crystal; symmetry; system; functional; remark; highest zone-center phonon frequency [cm-1]
NbV4; #166; at 12 gigapascals; r²SCAN; without LO-TO splitting; 257
TaVNi2Al2; P-4m2; -; LDA; without LO-TO splitting; 376
AgAuCdGeTe4; #82; -; LDA; without LO-TO splitting; 211
CuKTe; #187; -; PBEsol; without LO-TO splitting; 188
AsC2Hf4Te; #187; -; PBEsol; without LO-TO splitting; 550
NOSb; #145; -; r²SCAN; without LO-TO splitting; 867
Ba3Hf2O7; #139; +1.5% biaxial strain in (100), no Poisson relaxation; r²SCAN; without LO-TO splitting; 640
BaRh2Sn; R-3m; -1.5% uniaxial strain along [0001]; HSE06; without LO-TO splitting; 205
AsGa4NP2; #121; -; PBEsol; without LO-TO splitting; 540
LiBaSb; P63/mmc; -; PET-OMat-S (machine-learned potential); without LO-TO splitting; 315
ordered Zr2Ge0.5Si0.5; #97; (100) in-plane biaxial strain of -3%; PBEsol; without LO-TO splitting; 349
AlNb4; #87; -; PET-MAD-S 1.6 (machine-learned potential); without LO-TO splitting; 271
TiCu3; Pmmn; -1.5% uniaxial strain along [100]; EAM (force field); without LO-TO splitting; 296
Li2NaTaS4; P-42m; +3% biaxial strain in the (001) plane; r²SCAN; without LO-TO splitting; 441
K2CuIrH6; P-3m1; -; HSE06; without LO-TO splitting; 2008
AsBaCdH; #129; -; PET-MAD-S 1.6 (machine-learned potential); without LO-TO splitting; 796
Sr2Bi3; Immm; on the lattice of Ba2Bi3; PBEsol; without LO-TO splitting; 106
dimagnesium carbide; #225; (110) in-plane biaxial strain of +2.25%; r²SCAN; without LO-TO splitting; 417
CaCu4In; F-43m; -; PBEsol; without LO-TO splitting; 261
Cl6In2PbSr; #146; -; PBEsol; without LO-TO splitting; 232
AgGaO4Zn2; #121; -; PBEsol; without LO-TO splitting; 627
Cu3Au2Sn; C2/m; -3% biaxial strain in the (010) plane; HSE06; without LO-TO splitting; 178
Hg2MgTe5Zn2; #44; -; r²SCAN; without LO-TO splitting; 280
B19 PtV; #51; ε = +1.6% along [010], all other strain components zero; PBEsol; without LO-TO splitting; 258
ordered Sn0.25Si0.75; #166; -; r²SCAN; without LO-TO splitting; 489
CoCu2La; #160; -; PBEsol; without LO-TO splitting; 258
CaAu2Se2; P-3m1; on the lattice of CaAg2Se2; vdW-DF-C09; without LO-TO splitting; 183
Al2W; #63; -; PBEsol; without LO-TO splitting; 422
Fr2YInI6; Fm-3m; -; r²SCAN; without LO-TO splitting; 156
Bi2S2Se; #166; under uniaxial strain of +0.8% in the [1-100] direction; rev-vdW-DF2; without LO-TO splitting; 246
NbNiTi; #107; -; SevenNet-0 (machine-learned potential); without LO-TO splitting; 236
vanadium carbide; #63; same cell size and shape as VB; PBEsol; without LO-TO splitting; 508